compound & case & functional & remark & result \\
\hline
H3PO4-promoted aqueous-phase hydrolysis of the Si-N linkage in the Si(CH3)(OH)2-NHSiH3 cluster representing SiCN & plus 3 explicit H2O, etchant conc. 1 M, proceeding associatively & r2SCAN-D4/SMD//B3LYP-D4 & this method missed its lab check; ωB97M-V's Si-N barriers are far below those from measured etch rates & activation free energy at 25 °C (largest rise from the reactants or any earlier minimum) 40.4 kJ mol⁻¹; log10 k (Eyring, per bond, k in s⁻¹, 25 °C, 1 M etchant) 5.7 \\
vacancy-compensated La-doped Pca2₁ Hf0.5Zr0.5O2, La on 6.25% of cation sites and vacancies on 1.56% of O sites & coherent with the (001) plane of the polar phase at 0% biaxial strain, in its own most stable orientation, one SQS supercell (Hf15Zr15La2O63) & r2SCAN+rVV10 & - & mean q_B(La) 2.14 e; mean q_B(Hf) 2.73 e; mean q_B(Zr) 2.68 e; mean q_B(O) -1.36 e \\
cubic BN & C–vacancy complex (C_{B}–V_{B}), charge -2, atom: N with 1 C at 1.39 Å and 2 B at 1.51 Å, 1.4 Å from the defect & PBEsol ΔSCF on r2SCAN geometries & such values missed their lab check & N 1s core-electron binding energy shift (ΔCEBE) relative to the pristine lattice -2.12 eV \\
hydrolysis in liquid water of the Si–C linkage of a Si(CH3)2(OH)-CH3 cluster representing a low-dielectric-constant organosilicate & 3 further explicit waters, in pure water, dissociative path & ωB97M-V/SMD//B3LYP-D4 & this method missed its lab check & Gibbs free energy of association of the separated reactants into the reactant complex at 25 °C 16.5 kJ mol⁻¹; Gibbs energy of the first transition state relative to the separated reactants (Si-C breaks and 3 H transfers, 25 °C) 205.7 kJ/mol; G(intermediate) − G(separated reactants) at 25 °C (bond cleaved, no new bond in its place) 113.7 kJ mol⁻¹; G_rel of the product complex (25 °C, reference: infinitely separated reactants) -84.4 kJ mol⁻¹ \\
gaseous RuF(CO)3 & name: tricarbonylfluororuthenium & B2GP-PLYP-D3(BJ)//ωB97X-D3(BJ) & not checked against measurements; an electronic state is unsure & vertical electron detachment energy of the anion 3.95 eV \\
outward phosphorus transport at the TiSi2(111) surface (C54 phase, Si termination) & axes a < b < c, 1.5 P atoms/nm², from its most stable site up to 2.15 Å deep to that on the surface & rev-vdW-DF2 & not checked against measurements; the clean surface is partly reconstructed; a host atom moved far off its site; metastable, as a structure with a displaced host atom lies over 1 eV lower; only for the fall into a nearer minimum, so the whole way out may be far slower; the saddle leads to a state with a displaced host atom & attempt frequency ν_0 (T = 300 °C) 3.7e+12 s⁻¹ \\
a-SiOCN containing 11 at.% H (Si40O40N18C10H14 cell) & one Ne atom & r2SCAN+rVV10 & not checked against measurements; the glass is a bond-switching model & median lowest-site insertion energy E_ins (5 cells, free-gas reference, negative = bound) -0.15 eV; solution energy E_sol including ZPE at the lowest-energy site (vs. the free gas, negative = bound, median of 5 cells) -0.14 eV \\
isolated neutral Be–Te diatomic system & lowest-energy state found, with respect to the isolated atoms & scalar-relativistic CCSD(T) & not checked against measurements & V(r = 0.125 Å) 9499.5 eV; V(r = 0.15 Å) 6938.3 eV; V(r = 0.2 Å) 4101.8 eV; V(r = 0.25 Å) 2591.2 eV; V(r = 0.3 Å) 1710.8 eV; V(r = 0.35 Å) 1181.4 eV \\